Calculated properties

Compound	Symmetry	System	Functional	Remark	Average electron effective mass [m_0]	expt.
FeN3O3Br	P6_3mc, No. 186	-	r2SCAN+rVV10	doubtful	6.10	-
AlNa2H5	P4/mmm, No. 123	+3.6% biaxial strain in the (110) plane, other dimensions held	r2SCAN+rVV10	-	0.45	-
Cd3Be2SSe4	I-4m2, No. 119	+3% biaxial strain in the (001) plane, other dimensions held	OFR2	-	0.13	-
CS2	P4_2/mnm, No. 136	-	HLE16	doubtful	2.60	-
Na2SeO4	Cmcm	+1.5% uniaxial strain along [010]	DFT-PBEsol	-	0.55	-
Ga6AlInAs7Sb	Cm	-	DFT-PBEsol	doubtful: the gap is so narrow that the bands may be inverted	0.03	-
wurtzite CdSe	P63mc	+6.75% shear strain between [0001] and [11-20]	DFT-PBEsol	-	0.05	unstrained CdSe (P63mc): electron mass 0.13 m_e (at Γ)
C16H22N2O4S	P1, No. 1	-	HSE06+D3(BJ)	-	1.92	-